reaction 11/4 Mo3Si(s) + SiH3CH3(g) → 5/4 Mo5Si3(s) + Mo2C(s) + 3 H2(g)
functional: optB88-vdW//rev-vdW-DF2
remark: not checked against measurements
reaction energy without zero-point or thermal corrections: -0.20 eV
Gibbs free energy change at 200 °C for gaseous reactants and products each at 1 bar: -1.51 eV
Gibbs free energy change at 300 °C for gaseous reactants and products each at 1 bar: -1.71 eV
Gibbs free energy change at 400 °C for gaseous reactants and products each at 1 bar: -1.92 eV